Ir3Pt4Cu [P4/mmm, No. 123] (in the unit cell of Co3Pt4Cu) was studied in PBEsol, where its DOS within ~0.2 eV of EF equals 1.190 states/eV per atom, its G_Hill equals 170.5 GPa, its E_VRH equals 455.7 GPa, its second-order elastic constant C11 equals 679.6 GPa, its second-order elastic constant C12 equals 329.7 GPa and its second-order elastic constant C13 equals 395.6 GPa.

Within r2SCAN, ZrTaSnSe6 [Cm] (on the lattice of ZrTaSnS6) is found to have a DOS within ~0.2 eV of EF of 0.214 states/eV per atom.